Calculated properties

Cu2Ti (P6/mmm, no. 191) by SCAN → density of states within about 0.4 eV of the Fermi level 0.654 states/eV per atom
Al4In2P5As (P3m1, no. 156) by DFT (PBEsol) → volume 22.4 Å³ per atom
Pb2Ge3 (R-3m, no. 166) by DFT (PBEsol) (remark: without LO-TO splitting) → highest zone-center phonon frequency 283 cm⁻¹
SnBa3O4 (I4/mmm, no. 139) by r2SCAN+rVV10 → volume 19.5 Å³ per atom
ordered HgSe0.8Te0.2 (R3m, no. 160), -1.2% [0001] uniaxial strain by Stillinger-Weber (force field) → lowest optical phonon at the zone centre (negative if imaginary) 24.32 cm⁻¹
wurtzite-derived MoZn3N4 by r2SCAN meta-GGA (remark: without LO-TO splitting) → highest zone-center phonon frequency 848 cm⁻¹
CsYW2O8 (P-3m1) by HSE06 hybrid DFT → calculated band gap 6.20 eV
InAl2Rh (I-4m2, no. 119) by HSE06 hybrid DFT → volume 16.0 Å³ per atom
AlCu2Ni2 (I4/mmm, no. 139), biaxially strained by +1% in the (001) plane by r2SCAN+rVV10 → density of states within about 0.2 eV of the Fermi level 0.432 states/eV per atom, energy relative to the unstrained cell 0.756 meV/atom, mean in-plane stress, positive in tension 1.067 GPa
Cu4RhFe (Amm2, no. 38) by HSE06 hybrid DFT → calculated band gap 0.00 eV
AlBAsSb (R3m) by r2SCAN meta-GGA (remark: doubtful: the cell's symmetry or starting geometry may have kept it from a lower structure) → volume 21.3 Å³ per atom
GaCd2AuTe4 (I-42m, no. 121) by r2SCAN meta-GGA → hole mass (harmonic mean over directions) 0.115 m_e